{"compound": "C7H6FNO", "space_group": "P2_1/c", "method": "r2SCAN+rVV10", "compression modulus [GPa]": 12}
{"compound": "La2NiNpS5", "space_group": "Cmc2_1", "method": "DFT (r2SCAN)", "EFG Vzz (Ni) [×10²¹ V/m²]": 5.44, "EFG asymmetry parameter η at the Ni site": 1, "magnitude of e²qQ/h at the Ni site [MHz]": 21.3, "highest ν_NQR(Ni) [MHz]": 12.3}